Computed values

## O vacancy close to the Si(001)/Al2O3 interface, at 0.5 Å from interface 2 into a-Al2O3 (bottom Si(001) face / a-Al2O3), site bonded to 1 Al plus 1 Si
DFT-HSE06 results
remark: one site in one model; one charge is only metastable; includes a wider rearrangement of the stack; not converged with the cell's size; a lower structure may be missing; this method missed its lab check
transition level above valence band of Si (+2/0): -0.27 eV
transition level below conduction band of Si (+2/0): 1.40 eV
transition level above valence band of amorphous Al2O3 (+2/0): 3.12 eV
transition level below conduction band of amorphous Al2O3 (+2/0): 2.32 eV

## amorphous Al2O3 film on amorphous InGaZnO4, O atom (bonded to 3 Al at 1.78 to 1.89 Å; 2.9 Å from the defect's centre; 5.3 Å into the amorphous Al2O3 from the other interface) at an O vacancy with added Cl (charge +1; 5.2 Å into the amorphous Al2O3 from the interface) in a stack
PBEsol ΔSCF on HSE06 geometries results
remark: atoms' shifts narrowly missed their lab check; one small model of the interface
core-level O 1s binding-energy shift (relative to the mean line inside the amorphous Al2O3 without the defect): 0.72 eV
initial-state part of the O 1s shift (relative to the mean line inside the amorphous Al2O3 without the defect): 0.77 eV
final-state (screening) part of the O 1s shift (relative to the mean line inside the amorphous Al2O3 without the defect): -0.05 eV

## GaN in the NaCl (B1) structure containing 12.5% lithium and 12.5% phosphorus on the metal sites, σ = 0, single SQS configuration, Ga36Li6P6N48
HSE06 on r²SCAN+rVV10 geometries results
remark: the same calculation in r2SCAN+rVV10 missed its lab check
energy relative to the wurtzite phase: 653.1 meV per formula unit

## AlCl2F on Al-terminated Ni2Al3(10-11)
detailed balance with unit sticking on r²SCAN+rVV10//rev-vdW-DF2 results
remark: the same calculation in rev-vdW-DF2 missed its lab check on binding energies
log10 of the desorption rate constant in s⁻¹ (200 °C): -11.5
log10 of the desorption rate constant in s⁻¹ (300 °C): -6.6
log10 of the desorption rate constant in s⁻¹ (400 °C): -3.2

## aluminum nitride (space group P63mc, no. 186), Be_i at the ⟨c⟩ screw threading dislocation core, screw dislocation, b = [0001], line parallel to b, lowest-energy core configuration found, 1 defect per 10.0 Å of dislocation length
DFT-r2SCAN results
distance from Be to its nearest atom (in the bulk, charge +2): 1.66 Å
Löwdin charge of Be (in the bulk, charge +2): 1.62 e

## initially bare Rh(111), after adsorbing 16.1 S per nm², 0.75 nm² cell
r²SCAN+rVV10 results
remark: a rebuilt layer, which a real surface needn't reach; r2SCAN+rVV10's magnetism here may be an artefact
mean Bader charge before the modification (lifted surface Rh bonded to 3 S of the added atoms): -0.05 e
mean Bader charge after the modification (lifted surface Rh bonded to 3 S of the added atoms): 0.30 e
mean length of the intact back bonds to Rh before the modification (lifted surface Rh bonded to 3 S of the added atoms): 2.678 Å
mean length of the intact back bonds to Rh after the modification (lifted surface Rh bonded to 3 S of the added atoms): 2.879 Å

## bare CoSi2(111), ending in a Si-Co-Si trilayer, C atom (bonded to 3 H and In; one of 3 alike) of intact adsorbed InMe3, coverage 0.91 per nm²
RPBE ΔSCF on r²SCAN+rVV10 geometries results
remark: its lab check passed, but had no case like this; at best metastable, as a reacted form is lower
core-level C 1s binding energy (from the Fermi level, calibrated to one measured line): 282.00 eV

## gas-phase dissociative ionization e⁻ + HfI(NMe2)3 → HfI(NMe2)2 + NMe2⁺ (rearranged) + 2 e⁻
B2GP-PLYP-D3(BJ)//ωB97X-D3(BJ) results
remark: not checked against measurements
thermochemical threshold energy at 0 K: 10.12 eV

## α-cristobalite SiO2(101) at a single-silanol coverage of 4.9 groups/nm², etch step (*NH)SiF(CH3)2 + HCl(g) → *NH2 + SiClF(CH3)2(g) (HCl breaking the last Si-N back bond), in-plane cell area of 1.63 nm²
rev-vdW-DF2//r²SCAN+rVV10 results
remark: not checked against measurements; a proton is already shared or passed in the adsorbed state
adsorption energy before reaction (negative if bound): -0.59 eV

## near-interface H-decorated P_Si defect in the polar-face SiO2/4H-SiC stack, at a depth of 0.8 Å in 4H-SiC, measured from interface 1 between its Si face (0001) and SiO2
DFT-r2SCAN results
remark: one site in one model; not checked against measurements
binding energy (positive if bound) relative to a free H atom (charge +1 before and after): 2.58 eV
binding energy (positive if bound) relative to a free H atom (Fermi level at the VBM of 4H-SiC): 3.00 eV
binding energy (positive if bound) relative to a free H atom (Fermi level at mid-gap of 4H-SiC): 2.58 eV

## initially bare rutile GeO2(110), after replacing 3.7 O per nm² by 2 Br each, reaction O(surface) + Br2(g) → 2 Br(surface) + 1/2 O2(g), 1.07 nm² cell
HSE06//r²SCAN+rVV10 results
remark: not checked against measurements; a rebuilt layer, which a real surface needn't reach; sensitive to the slab's thickness; this coverage is unstable against its neighbours, or a lower structure was missed
mean reaction energy (from zero up to this coverage): 1.13 eV

## o-hafnia (space group Pca21, no. 29), Re atom occupying a Hf lattice site
DD-RSH-CAM results
remark: a further charge may be stable
lowest stable charge: -5 e